Q: What does r2SCAN+rVV10 give for triclinic Li3AsO4·8H2O (P1)?
A: The nearest-neighbour H–O distance is 0.99 Å, the nearest-neighbour As–O distance is 1.69 Å and the nearest-neighbour Li–O distance is 1.91 Å.

Task: estimate the r2SCAN result for La3ScZn4 (P4/mmm).
Answer: dNN(Zn–Zn) 2.82 Å, nearest-neighbour Sc–Zn distance 2.91 Å and nearest-neighbour La–Zn distance 3.21 Å

Task: estimate the r2SCAN result for tetragonal AlNb2Zr (P4/mmm).
Answer: dNN(Nb–Nb) 2.84 Å and nearest-neighbour Zr–Al distance 2.84 Å

Task: estimate the r2SCAN result for Zr3FeZn2 (Cmmm).
Answer: nearest-neighbour Zr–Fe distance 2.77 Å and nearest-neighbour Zr–Zn distance 2.83 Å

Task: estimate the r2SCAN+rVV10 result for tetragonal BaLi2Br4 (I-42d).
Answer: nearest-neighbour Li–Br distance 2.52 Å and nearest-neighbour Ba–Br distance 3.20 Å

Task: estimate the r2SCAN result for monoclinic Pd4Ca4Ge3 (C2/c).
Answer: nearest-neighbour Pd–Ge distance 2.50 Å and nearest-neighbour Ca–Pd distance 2.95 Å

Task: estimate the r2SCAN result for tetragonal Pt9HfSc2 (P4/mmm).
Answer: nearest-neighbour Sc–Pt distance 2.80 Å, nearest-neighbour Hf–Pt distance 2.82 Å and dNN(Pt–Pt) 2.82 Å

Q: What does r2SCAN+rVV10 give for rhombohedral Be2BiRbCl8 (R-3)?
A: The nearest-neighbour Be–Cl distance is 1.93 Å, the nearest-neighbour Bi–Cl distance is 2.73 Å and the nearest-neighbour Rb–Cl distance is 3.53 Å.

Task: estimate the r2SCAN result for monoclinic GaAu8Ag2 (C2/m).
Answer: nearest-neighbour Au–Ga distance 2.76 Å, dNN(Au–Au) 2.83 Å and nearest-neighbour Ag–Au distance 2.86 Å

Q: What does r2SCAN give for tetragonal InAsO4 (I41/a)?
A: The nearest-neighbour As–O distance is 1.70 Å and the nearest-neighbour In–O distance is 2.19 Å.

Q: What does r2SCAN+rVV10 give for monoclinic Cu3Te2O6Cl2 (C2/m)?
A: The nearest-neighbour Te–O distance is 1.84 Å, the nearest-neighbour Cu–O distance is 1.90 Å and the nearest-neighbour Cu–Cl distance is 2.28 Å.

Q: What does r2SCAN+U give for Li4Co3Sn3Sb2O16 (Cm)?
A: The nearest-neighbour Li–O distance is 1.80 Å, the nearest-neighbour Sb–O distance is 1.93 Å, the nearest-neighbour Sn–O distance is 1.97 Å and the nearest-neighbour Co–O distance is 2.00 Å.